Calculated properties

Within DFT-PBEsol, Al<sub>3</sub>InSe<sub>4</sub> (No. 221) (+1.6% strain applied along the [110] axis) is found to have an energy difference ΔE with respect to the unstrained lattice of 0.771 meV atom⁻¹ and a uniaxial normal stress (compression negative) of 0.631 GPa.
CdZn<sub>3</sub>Te<sub>4</sub> (No. 115) (under biaxial strain of -1.6% in the (001) plane) was studied in DFT (r2SCAN), where its energy difference ΔE with respect to the unstrained lattice equals 2.993 meV atom⁻¹ and its average of the two in-plane principal stresses (tension taken as positive) equals -1.010 GPa.